DFT results

Task: estimate the LDA result for PdV2 (P4/nmm).
Answer: density of electronic states g(E) within roughly 0.2 eV on either side of the Fermi level 0.917 states/eV per atom

Q: What does HSE06+D3(BJ) give for SnAsSe3 (R3m)?
A: The density of electronic states g(E) within roughly 0.2 eV on either side of the Fermi level is 0.402 states/eV per atom.

Q: What does PBEsol give for the (101) surface of AuIn8 (I4/mmm) (8.2 Å film) (remark: doubtful)?
A: The density of electronic states g(E) within roughly 0.2 eV on either side of the Fermi level is 0.379 states/eV per atom.

Task: estimate the HSE06 result for a Ga2Au4Y3(0 1 0) slab (C2/m) (9.0 Å film).
Answer: density of electronic states g(E) within roughly 0.2 eV on either side of the Fermi level 0.498 states/eV per atom